Simulation summary

r2SCAN molecular dynamics gives the recoil ejection of SiHO2 from the surface of Si0.5Ge0.5(100)-(2×1), with one H on each dimer atom, then modified (added O: 6.5 per nm²) (kick along the outward normal to the group SiHO2 as a whole with ligands that it shared with its neighbours, which has 1 Si-O, 1 O-Ge and 1 O-Si bonds to the surface and whose Si lies 1.21 Å below the highest atom, 1.22 nm² cell at 0 K) (remark: not checked against measurements) an estimated outward kinetic energy of the ejected SiHO<sub>2</sub> after a recoil of 16.16 eV of 1.60 eV and an estimated outward kinetic energy of the ejected SiHO<sub>2</sub> after a recoil of 17.36 eV of 3.13 eV.